| formula | symmetry | theory | remark | result |
|---|---|---|---|---|
| Bi₆Ti₃MoO₁₈ | P1, no. 1 | r2SCAN meta-GGA | - | elastic constant (C24) 4.2 GPa; elastic constant (C25) -0.8 GPa; elastic constant (C26) -4.0 GPa; elastic constant (C34) 0.5 GPa; elastic constant (C35) 0.9 GPa; elastic constant (C36) -1.8 GPa |
| Er₂CuGe₄O₁₂ | P1̄, no. 2 | r2SCAN meta-GGA | - | elastic constant (C11) 141 GPa; elastic constant (C12) 74.9 GPa; elastic constant (C13) 85.8 GPa; elastic constant (C22) 177 GPa; elastic constant (C23) 83.8 GPa; elastic constant (C33) 202 GPa |
| Sr₂CdAs₂ | Cmc2₁, no. 36 | r2SCAN+rVV10 | - | elastic constant (C11) 103 GPa; elastic constant (C12) 30.9 GPa; elastic constant (C13) 28.0 GPa; elastic constant (C22) 76.8 GPa; elastic constant (C23) 31.0 GPa; elastic constant (C33) 56.2 GPa |
| Y₃RhGa₃Sn₂ | P6̄2m, no. 189 | r2SCAN meta-GGA | - | elastic constant (C11) 115 GPa; elastic constant (C12) 48.7 GPa; elastic constant (C13) 48.3 GPa; elastic constant (C33) 160 GPa; elastic constant (C44) 70.4 GPa |
| Cu₂TaF₈ | P3̄m1, no. 164 | r2SCAN meta-GGA | elastically unstable | elastic constant (C11) 46.6 GPa; elastic constant (C12) 83.8 GPa; elastic constant (C13) 47.6 GPa; elastic constant (C33) 182 GPa; elastic constant (C44) 19.0 GPa; elastic constant (C14) 0.8 GPa |
| CrGa | R3̄m, no. 166 | r2SCAN meta-GGA | - | elastic constant (C11) 178 GPa; elastic constant (C12) 52.1 GPa; elastic constant (C13) 44.2 GPa; elastic constant (C33) 167 GPa; elastic constant (C44) 53.4 GPa; elastic constant (C14) -10.5 GPa |
| BaRuIrGe₂ | I4̄m2, no. 119 | r2SCAN meta-GGA | - | elastic constant (C11) 183 GPa; elastic constant (C12) 67.5 GPa; elastic constant (C13) 44.7 GPa; elastic constant (C33) 73.7 GPa; elastic constant (C44) 55.4 GPa; elastic constant (C66) 78.8 GPa |
| rock-salt HgPo | - | r2SCAN+rVV10 | - | elastic constant (C11) 92.7 GPa; elastic constant (C12) 34.7 GPa; elastic constant (C44) 11.4 GPa |
| Al8Ta6O27F | P1 | r2SCAN meta-GGA | - | elastic constant (C24) -21.4 GPa; elastic constant (C25) 0.0 GPa; elastic constant (C26) -7.2 GPa; elastic constant (C34) -30.2 GPa; elastic constant (C35) -5.2 GPa; elastic constant (C36) 4.0 GPa |
| Co₂Ga | Pnma, no. 62 | r2SCAN meta-GGA | - | elastic constant (C44) 119 GPa; elastic constant (C55) 30.2 GPa; elastic constant (C66) 115 GPa |
| ZrCuGeSb | P4/nmm, no. 129 | r2SCAN meta-GGA | - | elastic constant (C11) 192 GPa; elastic constant (C12) 74.1 GPa; elastic constant (C13) 77.8 GPa; elastic constant (C33) 128 GPa; elastic constant (C44) 51.7 GPa; elastic constant (C66) 81.4 GPa |
| FeCr₂Se₄ | C2/m, no. 12 | r2SCAN meta-GGA | - | elastic constant (C11) 126 GPa; elastic constant (C12) 49.0 GPa; elastic constant (C13) 28.7 GPa; elastic constant (C22) 135 GPa; elastic constant (C23) 24.8 GPa; elastic constant (C33) 124 GPa |
| MgB₄ | Pnma, no. 62 | r2SCAN meta-GGA | - | elastic constant (C44) 120 GPa; elastic constant (C55) 194 GPa; elastic constant (C66) 103 GPa |
| MgMn₂O₄ | Cm, no. 8 | r2SCAN+U | - | elastic constant (C46) 22.7 GPa |
| La₂Pd₂Al₃ | C2/m, no. 12 | r2SCAN meta-GGA | - | elastic constant (C11) 110 GPa; elastic constant (C12) 68.3 GPa; elastic constant (C13) 55.1 GPa; elastic constant (C22) 145 GPa; elastic constant (C23) 62.9 GPa; elastic constant (C33) 132 GPa |
| LaCoGa6 | P4/mmm | r2SCAN meta-GGA | - | elastic constant (C11) 157 GPa; elastic constant (C12) 53.2 GPa; elastic constant (C13) 65.2 GPa; elastic constant (C33) 150 GPa; elastic constant (C44) 39.3 GPa; elastic constant (C66) 46.3 GPa |